Calculated properties

DFT (PBEsol) predicts that Cd5SnSTeSe4 (No. 8) has a formation energy of -0.44 eV/atom.

DFT (r2SCAN) predicts that Pb2Ta2O7 (No. 12) has a formation energy of -2.42 eV/atom.

DFT (PBEsol) predicts that PtPdCuGa (No. 99) has a formation energy of -0.44 eV/atom.

DFT (r2SCAN) gives PbCdSnTe3 (P3m1) a formation energy of -0.39 eV/atom.

DFT (PBEsol) gives Zr3TaCr8 (R3m) a formation energy of -0.06 eV/atom.

hybrid DFT (HSE06) predicts that Ta4Rh (I4/m) has a formation energy of -0.31 eV/atom.

PBE+U gives Gd2ZnBi2 (No. 72) a formation energy of -0.49 eV/atom.

DFT (PBEsol) predicts that Rh2NiCu2Al5 (No. 8) has a formation energy of -0.56 eV/atom.

DFT (r2SCAN) gives InGa3N2As2 (Cmm2) a formation energy of -0.16 eV/atom.

RPA@PBEsol predicts that Mn3Si (No. 221) (remark: doubtful: it includes the strain energy of another functional's geometry) has a formation energy of -0.18 eV/atom. When Mn3Si (Fm-3m) is measured, the formation enthalpy is -136.8 kJ/mol, or -0.35451 eV/atom.

optB86b-vdW gives Hf4Si2CO (P-3m1) a formation energy of -1.15 eV/atom.

TM predicts that NaCuBrI (No. 156) (remark: doubtful: it includes the strain energy of another functional's geometry) has a formation energy of -0.84 eV/atom.

DFT (PBEsol) gives MgDy2S3 (No. 164) a formation energy of -1.98 eV/atom.

MACE-MPA-0 (machine-learned potential) predicts that Nb8Ti3AlMo4 (No. 221) has a formation energy of -0.07 eV/atom.

DFT (r2SCAN) gives CsVBr6 (No. 216) a formation energy of -1.23 eV/atom.

DFT (PBEsol) gives PtPdPb4 (P4/mmm) a formation energy of -0.17 eV/atom.